Simulation summary

Formula  Space group  Case  Theory  Remark  Configurational energy (P1 ordering taken as zero) [meV/atom]
Au2N4TeSe  #2  P-1-ordered, unlike-pair fraction 67%  r²SCANh  doubtful: it includes the strain energy of another functional's geometry  -3.497
SrAg2GeS3Se  #3  -  M06-SX  doubtful: it includes the strain energy of another functional's geometry  1.596
Ba2SiGeTe6  #2  P-1-ordered, unlike-pair fraction 100%  BEEF-vdW  doubtful: it includes the strain energy of another functional's geometry  -0.753
Se3S  C2  C2 order with 50% unlike pairs  B1WC  doubtful: it includes the strain energy of another functional's geometry  -6.995
Cd2SnSe3S  #9  -  DFT-r2SCAN  -  73.56